DFT results

According to r2SCAN+rVV10 + SOC, substitutional Pt on the W site in freestanding 2H-WSe2 monolayer (remark: such values missed their lab check) has a transition level above valence band (-1/-2) of 1.82 eV, a transition level below conduction band (-1/-2) of -0.41 eV and a transition level relative to the vacuum level (-1/-2) of -3.27 eV.
According to HSE06//r2SCAN+rVV10, the removal of one surface atom as TiF4(g) on anatase TiO2(101), initially without adsorbates, modified by swapping 2.6 O per square nanometre for 2 F apiece (cell area 1.16 nm²) (remark: not checked against measurements; an upper bound) has a removal energy (at the easiest site found, with any ligands taken from the surface) of 2.78 eV.
At the r2SCAN level, tetragonal (P42/nmc) ZrO2 with In on 12.5% of the cation sites and compensating vacancies on 3.12% of the O sites (stress-free, one quasi-random Zr28In4O62 cell) (remark: not checked against measurements) shows a mean optical permittivity of 4.99.
According to scalar-relativistic ωB97M-V, an isolated Se⁰–Xe⁰ atom pair (lowest-lying state found, central collision (b = 0), energy in the centre-of-mass frame) (remark: not checked against measurements) has a distance of closest approach (at 1000 eV) of 0.681 Å and a distance of closest approach (at 3000 eV) of 0.4781 Å.